Formula  Case  Functional  Remark  Work function with the adsorbate [eV]
adsorbate-free Mo (110) facet  reacted B2H6 (split into B2H5 (on Mo) and H (on Mo)), surface concentration Γ = 0.89 nm⁻²  r2SCAN on r2SCAN+rVV10 geometries  other products may be lower  4.55
adsorbate-free Ir (111) facet  reacted InMe3 (split into CH3In (on Ir) and 2 × CH3 (on Ir)), surface concentration Γ = 0.98 nm⁻²  r2SCAN on r2SCAN+rVV10 geometries  other products may be lower  4.61
bare CoSi2(111), ending in a Si-Co-Si trilayer  intact adsorbed Sn(NMe2)4, coverage 0.91 per nm²  r2SCAN on r2SCAN+rVV10 geometries  partly dissociated, with a bond stretched by over 18%; at best metastable, as a reacted form is lower  3.41
RuAl(110) (clean surface)  intact adsorbed SiMe3(NMe2), surface concentration Γ = 1.00 nm⁻²  r2SCAN on r2SCAN+rVV10 geometries  -  3.52
TiN(100) (clean surface)  adsorbed product of the step Hf(NEtMe)4 → Hf(NEtMe)3* + NEtMe*, surface concentration Γ = 0.86 nm⁻²  r2SCAN on r2SCAN+rVV10 geometries  the product may have lower forms  2.11
Ru(0001) surface with a 1/4 ML p(2×2) oxygen adlayer in hcp hollow sites  reacted RuO4 (split into O2Ru (on Ru) and 2 × O (on Ru)), surface concentration Γ = 0.99 nm⁻²  r2SCAN on r2SCAN+rVV10 geometries  other products may be lower  5.76
NiAl(110) (clean surface)  intact adsorbed Ti(NMe2)4, surface concentration Γ = 1.08 nm⁻²  r2SCAN on r2SCAN+rVV10 geometries  -  3.06
adsorbate-free Cu (111) facet  reacted POCl3 (split into Cl2OP (on Cu) and Cl (on Cu)), surface concentration Γ = 1.14 nm⁻²  r2SCAN on r2SCAN+rVV10 geometries  other products may be lower  5.20